Computed values

In₂Al₃As₂Sb₃ in R3m, biaxially strained by -4.5% in the (0001) plane, cell otherwise fixed / GW (G0W0@r²SCAN) / theoretical lowest direct bandgap: 1.495 eV
ZnCd₂Al₂S₆ in P1 / DFT (PBEsol) / static k value: 9
Mg₂Pd₃Sb in P-3m1, -1.2% (0001) biaxial strain / hybrid DFT (HSE06) / minimum optical phonon frequency ω_min at the Γ point (imaginary modes negative): 69.75 cm⁻¹
Cs₅AuO₂Se in P4/mmm, lattice parameters set to Cs₅AuO₂Te values / evGW0@PBEsol / theoretical lowest direct bandgap: 2.538 eV